First-principles data

When Cu$_2$SnTe$_3$ in No. 44 (+1.6% biaxial (001) strain at constant perpendicular cell length) is calculated with HSE12s, the energy relative to the unstrained cell is 4.554 meV/atom and the mean in-plane stress, positive in tension is 1.507 GPa.
When Co3PtSi8 in Pm-3m is calculated with DFT-r2SCAN, the energy of formation is -0.42 eV per atom.
We ran DFT-HSE06 on KLiHgS$_2$ in No. 119 and found that its theoretical band gap is 2.01 eV.
We ran PET-OMat-S (machine-learned potential) on Sr$_2$CdAu in No. 38 and found that its bulk modulus is 29 GPa.
When TlCdFBr$_2$ in No. 11 ((001) plane strained biaxially by -0.5%) is calculated with HSE06+BSE, the refractive index at 589 nm with excitons is 2.264.
We ran DFT-PBEsol on Ru$_2$Rh in No. 139 and found that its density of states within about 0.2 eV of the Fermi level is 0.963 states/eV per atom, its mean Fermi velocity is 5.381 10⁵ m/s, its Drude plasma energy (mean over directions) is 8.630 eV, its Drude plasma energy (in the basal plane) is 9.178 eV, its Drude plasma energy (along c) is 7.414 eV and its resistivity times mean free path, ρλ (mean over directions) is 4.690 10⁻¹⁶ Ω m².
We ran PET-OMat-S (machine-learned potential) on ScTa$_3$Nb$_4$ in No. 123 and found that its bulk modulus is 144 GPa.
We ran DFT-PBEsol on Ag$_5$Cu$_3$ in No. 123 (uniaxially strained by +1.5% along [110], zero transverse strain) and found that its density of states within about 0.2 eV of the Fermi level is 0.278 states/eV per atom, its energy relative to the unstrained cell is 1.745 meV/atom and its uniaxial stress, positive in tension is 2.446 GPa.